Computed values

According to r2SCAN, Sr2Rh4BiSb3 (P-4m2) has a volume dependence of the magnetic moment, ∂ln m/∂ln V of 1.50 and a bulk modulus of 98.9 GPa.
According to r2SCAN+rVV10, AcBiAs2 (Pm) has a theoretical band-gap energy of 0.3 eV.